* amorphous InGaZnO4 (a-InGaZnO4), In atom (with a share of the trapped electrons; neighbours O at 2.14, 2.19, 2.25, 2.32 and 2.40 Å; nearest metal Zn at 2.73 Å; 2.82 Å from the defect) at interstitial H (charge -1; as a hydroxyl; nearest metals Zn at 2.4 Å, Zn at 2.6 Å, In at 2.8 Å, In at 2.8 Å and In at 2.9 Å): HSE06 on r²SCAN geometries (remark: such values missed their lab check, which had only other elements; a learned potential made the glass; it may ionize in a larger cell; metals trap two of the electrons, and in HSE06 such forms are almost never as stable as charge +1) ¹¹⁵In quadrupolar coupling constant C_Q 277 MHz, electric-field-gradient (EFG) asymmetry η 0.89
* amorphous In2O3 (a-In2O3), In atom (with a share of the trapped electrons; neighbours O at 2.18, 2.22, 2.24, 2.32 and 2.36 Å; nearest metal In at 2.90 Å; 6.36 Å from the defect) at interstitial H (charge -1; as a hydroxyl; nearest metals In at 2.7 Å, In at 2.9 Å, In at 2.9 Å, In at 3.0 Å and In at 3.2 Å): HSE06 on r²SCAN geometries (remark: such values missed their lab check, which had only other elements; a learned potential made the glass; the structure isn't a minimum in HSE06; it may ionize in a larger cell; metals trap two of the electrons, and in HSE06 such forms are almost never as stable as charge +1; includes a lasting rearrangement of the glass; the sign means little, as η is near 1) ¹¹⁵In quadrupolar coupling constant C_Q -117 MHz, electric-field-gradient (EFG) asymmetry η 0.83
* amorphous InGaZnO_x (In/Ga/Zn molar ratio 10/1/1), In atom (bonded to 5 O; 3.65 Å from the defect) at an O vacancy holding one H (charge -1; as H on metal; the missing O was bonded to 3 In; nearest metals In at 2.1 Å, In at 2.1 Å, In at 3.1 Å, In at 3.6 Å and Ga at 3.7 Å): HSE06 on r²SCAN geometries (remark: such values missed their lab check, which had only other elements; a learned potential made the glass; it may ionize in a larger cell; metals trap two of the electrons, and in HSE06 such forms are almost never as stable as charge +1; includes a lasting rearrangement of the glass) ¹¹⁵In quadrupolar coupling constant C_Q -268 MHz
* amorphous InGaZnO_x (In/Ga/Zn molar ratio 4/2/3), In atom (bonded to 6 O; 3.25 Å from the defect) at interstitial H (charge +1; as a hydroxyl; nearest metals In at 2.6 Å, In at 2.7 Å, Zn at 2.9 Å, In at 3.2 Å and In at 3.3 Å): LAK on r²SCAN geometries (remark: such values missed their lab check, which had only other elements; a learned potential made the glass) ¹¹⁵In quadrupolar coupling constant C_Q -95 MHz
* amorphous InGaZnO_x (In/Ga/Zn molar ratio 1/1/2), In atom (bonded to 5 O at 2.08 to 2.31 Å), sample 4, generated by quenching, no defect introduced: LAK on r²SCAN geometries (remark: such values missed their lab check, which had only other elements; a learned potential made the glass) ¹¹⁵In quadrupolar coupling constant C_Q 177 MHz
* amorphous In-Ga-Zn oxide (In:Ga:Zn = 3:1:2), In atom (bonded to 5 O at 2.10 to 2.28 Å), defect-free, quenched sample 5: LAK on r²SCAN geometries (remark: such values missed their lab check, which had only other elements; a learned potential made the glass) ¹¹⁵In quadrupolar coupling constant C_Q -128 MHz
* amorphous InGaZnO_x (In/Ga/Zn molar ratio 4/1/1), In atom (with a share of the trapped electrons; neighbours O at 2.07, 2.11 and 2.16 Å; nearest metal In at 2.69 Å; 4.13 Å from the defect) at interstitial H (charge -1; as a hydroxyl; nearest metals In at 2.4 Å, In at 2.4 Å, In at 2.5 Å, In at 2.9 Å and Ga at 3.0 Å): LAK on r²SCAN geometries (remark: such values missed their lab check, which had only other elements; a learned potential made the glass; metals trap two of the electrons, and in HSE06 such forms are almost never as stable as charge +1; includes a lasting rearrangement of the glass) ¹¹⁵In quadrupolar coupling constant C_Q -297 MHz, electric-field-gradient (EFG) asymmetry η 0.51
* amorphous indium gallium oxide with an atomic In:Ga ratio of 1:5, In atom (bonded to 6 O at 2.08 to 2.32 Å), sample 1, generated by quenching, no defect introduced: r²SCAN with semicore states (remark: such values missed their lab check, which had only other elements; a learned potential made the glass) ¹¹⁵In quadrupolar coupling constant C_Q 275 MHz